Calculated properties

Compound; Symmetry; Case; Functional; Remark; Result
cubic Pd3Cu; No. 221; Cd_Cu, 1-in-8 replacement; r2SCAN; -; "cell parameter a 3.857 Å; mean distance between the dopant and its 12 nearest neighbours 2.777 Å; relative change in volume per atom 1.581 %"
monoclinic In2B2As3Sb; No. 8; -; MACE-MPA-0 (machine-learned potential); doubtful: it relaxed to a cell whose proportions differ from the given one's by over 8%; bulk modulus 59 GPa